Simulation summary

Compound  Space group  Case  Theory  Remark  Result
Au₂Pd₂V  I4/mmm  neutral vanadium on the Au site, calculated in a cell of 25 atoms  r²SCAN  -  DOS within ~0.4 eV of EF 0.677 states/eV per atom; spin polarization around the Fermi energy 25.62 %; total magnetic moment per cell 12.66 μ_B; largest single-site spin moment (m_max) 2.368 μ_B
CRhTi₂  R-3m  neutral Rh vacancy (V_Rh), calculated in a cell of 28 atoms  r²SCAN  -  DOS within ~0.4 eV of EF 0.625 states/eV per atom
L12 TiPt3  Pm-3m  Ce substituting for Ti, 1 in 8  MS1  doubtful: it includes the strain energy of another functional's geometry  substitution energy 0.81 eV
In₂SeTi₆  Fm-3m  -  HSE06  doubtful: the gap is so narrow that the bands may be crossed or inverted  calculated band gap 0.08 eV
Ir₂MgSc₃  P4/mmm  -  PET-MAD-S 1.6 (machine-learned potential)  -  enthalpy of formation -0.79 eV per atom
AuBr₃K (100)  C2/m  5.4 Å slab  HSE06  -  valence band maximum below the vacuum level 6.05 eV
K2H2AlOF5  Cmcm  Sn substituting for Al, 1 in 4  HISS  -  calculated largest gap near EF 4.671 eV; calculated energy separation between the highest filled and lowest empty states 1.996 eV; total magnetic moment per cell 1 μ_B
In7GaSe7S  Pm  neutral Se vacancy (site 2 of 7), 32-atom cell  EV93  -  calculated largest gap near EF 0.632 eV; calculated energy separation between the highest filled and lowest empty states 0.632 eV